Compound & Symmetry & Case & measured & Theory & Remark & Result \\
\hline
CoPt$_3$Si$_8$ & Cmmm & - & - & PET-OMat-S (machine-learned potential) & - & G$_H$ 19.36 GPa; Young's modulus (Voigt–Reuss–Hill average) 55.72 GPa; Poisson's ratio ν$_H$ in the Hill approximation 0.439; polycrystalline P-wave velocity 4.774 km/s; polycrystalline transverse sound velocity 1.575 km/s; Debye temperature (elastic) 214.4 K \\
Sn$_3$SeS$_5$ & R3 & - & - & HSE06+D3(BJ) & - & effective mass of electrons 0.36 m₀ \\
ScCoRhSi$_2$ & I$\bar{4}$m2 & - & - & SevenNet-l3i5 (machine-learned potential) & - & formation energy from the elements -0.90 eV per atom \\
rock-salt ZrN & Fm$\bar{3}$m & under biaxial strain of -0.8% in the (111) plane & - & DFT (PBEsol) & - & lowest optical phonon frequency at Γ (imaginary shown as negative) 506.2 cm⁻¹ \\
Ag$_2$PbCl$_4$ & C2/m & in the Ag$_2$PbBr$_4$ lattice & - & DFT (PBEsol) & - & lowest optical phonon frequency at Γ (imaginary shown as negative) 19.12 cm⁻¹; mean high-frequency relative permittivity 4.019; directionally averaged long-wavelength refractive index 2.005 \\
IrRuCu2Al4 & P3m1 & - & - & optB88-vdW & - & N(E) within ~0.2 eV of E$_F$ 0.446 states/eV per atom \\
V$_3$S$_2$Se$_3$Te & Cm & - & - & DFT (LDA) & doubtful: it includes the strain energy of another functional's geometry & formation energy from the elements -0.82 eV per atom \\
AgTeO & P1 & - & - & DFT (LDA) & doubtful & mean high-frequency relative permittivity 11.43; directionally averaged long-wavelength refractive index 3.381 \\
AgAl7 & Cmmm & on the lattice of CuAl7 & - & hybrid DFT (HSE06) & - & calculated band gap 0.00 eV \\
Ca$_6$ZrSe$_8$ & Fm$\bar{3}$m & under biaxial strain of -1.2% in the (111) plane & - & DFT (PBEsol) & - & calculated band gap 1.45 eV \\
Ca4SeS5 & Cm & on the lattice of Ba4SeS5 & - & DFT (r2SCAN) & without LO-TO splitting & ω$_{max}$(Γ) 389 cm⁻¹ \\
CoNiCuSn$_2$ & P3m1 & under biaxial strain of +1% in the (11$\bar{2}$0) plane & - & HISS & - & calculated band gap 0.00 eV \\
BaCaPdCd & R3m & - & - & MACE-MPA-0 (machine-learned potential) & without LO-TO splitting & ω$_{max}$(Γ) 168 cm⁻¹ \\
tetragonal KN$_3$ & - & - & electronic permittivity = 2.3, size of the birefringence = 0.14 (at 589 nm, approximate value) & DFT (LDA) & - & mean high-frequency relative permittivity 2.611; directionally averaged long-wavelength refractive index 1.616; extraordinary minus ordinary refractive index -0.236 \\
WSnO$_4$ & Pnna & under biaxial strain of +2.25% in the (100) plane & - & PET-OMAD-S (machine-learned potential) & - & energy difference ΔE with respect to the unstrained lattice 6.781 meV atom⁻¹; mean in-plane normal stress in the tension-positive convention 3.442 GPa \\
Ta$_3$Cu & P4/mmm & - & - & hybrid DFT (HSE06) & - & average volume per atom 16.6 A^3/atom \\
FrBe2BO3F2 & R32 & +1% biaxial strain in the (0001) plane & - & BEEF-vdW & - & average volume per atom 15.0 A^3/atom \\
Ag2Al2Se3Te & C2 & - & - & optB86b-vdW & doubtful: it includes the strain energy of another functional's geometry & formation energy from the elements -0.51 eV per atom \\
Lu$_3$Sb$_2$S & P$\bar{3}$m1 & in the Sc$_3$Sb$_2$S lattice & - & hybrid DFT (HSE06) & - & N(E) within ~0.2 eV of E$_F$ 0.214 states/eV per atom \\
Ta3Ge2Si4 & C222 & - & - & DFT (PBEsol) & - & B$_0$ 186 GPa \\
Mo3STe5 & P3m1 & - & - & rVV10 & - & average volume per atom 25.1 A^3/atom \\
InSbO3 & R3m & - & - & DFT (r2SCAN) & - & lattice parameter a 5.967 angstrom; cell length c 7.700 angstrom; density ρ 5.972 g/cm3; mean NN distance 2.019 angstrom \\
Ga$_4$N$_2$PAs & Pmm2 & - & - & r2SCAN+rVV10 & doubtful: it includes the strain energy of another functional's geometry & formation energy from the elements -0.31 eV per atom \\
BaLaCu$_4$ & P6/mmm & in the BaLaZn$_4$ lattice & - & DFT (r2SCAN) & - & resistivity ρ at 300 K 66.7 μΩ·cm \\